Computed values

pristine Cu(111) compared to a-SiO$_2$ with a surface OH density of 4.1 per nm², initial uptake of trimethylaluminium after the inhibitor butanethiol (100 Pa; a full layer wherever it stays), precursor at 10 Pa by transition-state theory on optB88-vdW//r²SCAN+rVV10 (no better than guessing on published processes) (remark: r2SCAN+rVV10 missed its lab check on sticking probabilities; first steps on ideal surfaces, not a film's selectivity; one patch of a glass that a learned potential made; the limits are for a further step that takes 1 s or no time; the slab has a lower form; this approach missed its lab check on selectivity; uptake on Cu(111) is rough) => lower limit of log10 of the uptake rate on Cu(111) over that on SiO2 (150 °C) -37.6, lower limit of log10 of the uptake rate on Cu(111) over that on SiO2 (250 °C) -31.3, upper limit of log10 of the uptake rate on Cu(111) over that on SiO2 (150 °C) -33.4, upper limit of log10 of the uptake rate on Cu(111) over that on SiO2 (250 °C) -27.9